formula  symmetry  theory  atomic volume [Å3/atom]
Na2AgInSe2  P-6m2, hexagonal  PET-OMat-S (machine-learned potential)  24